Simulation summary

Formula & Symmetry & System & Theory & Calculated gap between filled and empty levels [eV] \\
\hline
As6Ga7InP2 & Cm & bismuth substitutional on arsenic (Bi(As)) (site 3 of 6), substituted fraction x = 1/12 & optB88-vdW & 0.000 \\
VMoF6 (vanadium molybdenum fluoride) & R-3 & - & r2SCAN-L & 0.380 \\